{"compound": "initially bare Ru(0001), then modified (added F: 1.3 per nm²)", "system": "recoil ejection of F from the surface, kick along the outward normal to the F atom, which has 3 F-Ru bonds to the surface and is outermost, 0.76 nm² cell at 0 K, one trajectory after a recoil of 4.323 eV", "method": "r2SCAN molecular dynamics", "remark": "the fragment may still share charge with the slab where its flight was stopped", "restoring force on the fluorine atom at t = 8.32 fs [eV/Å]": 2.28, "restoring force on the fluorine atom at t = 18.07 fs [eV/Å]": 2.01, "restoring force on the fluorine atom at t = 27.94 fs [eV/Å]": 1.44, "restoring force on the fluorine atom at t = 42.37 fs [eV/Å]": 0.60, "restoring force on the fluorine atom at t = 58.95 fs [eV/Å]": 0.26}
{"compound": "gas-phase protolysis Pt(MeCp)(CH3)I2 + HI → Pt(MeCp)I3 + CH4", "method": "transition-state theory with Eckart tunneling on PBE0-D3(BJ)//ωB97X-D3(BJ)", "remark": "the same calculation in ωB97M-V missed its lab check on rates", "decadic logarithm of the reaction rate constant in cm³ per molecule per second at 100 °C in the high-pressure limit": -30.6, "decadic logarithm of the reaction rate constant in cm³ per molecule per second at 200 °C in the high-pressure limit": -27.1, "decadic logarithm of the reaction rate constant in cm³ per molecule per second at 300 °C in the high-pressure limit": -24.8, "decadic logarithm of the reaction rate constant in cm³ per molecule per second at 400 °C in the high-pressure limit": -23.1}
{"compound": "YAG (Y3Al5O12)", "space_group": "Ia-3d", "system": "interstitial Cr", "method": "HSE06", "remark": "a lower state may be missing; this method missed its lab check on levels", "PL FWHM (300 K, hole capture, initial charge +2) [eV]": 0.85}
{"compound": "amorphous In-Ga-Zn oxide (In:Ga:Zn = 3:2:1)", "system": "O atom (bonded to 1 In, 1 Ga and 1 Zn; 3.94 Å from the defect) at an O vacancy with one H 3.5 Å away (charge -1; as H on metal; the missing O was bonded to 1 Ga and 3 Zn; the metals nearest to the vacant site are Zn at 1.5 Å, Ga at 1.7 Å, Zn at 2.0 Å, In at 3.3 Å and Ga at 3.5 Å)", "method": "LAK on r2SCAN geometries", "remark": "such values missed their lab check; a learned potential made the glass; metals trap two of the electrons, and in HSE06 such forms are almost never as stable as charge +1; the sign means little, as η is near 1", "¹⁷O NMR quadrupolar coupling parameter C_Q [MHz]": 2.79}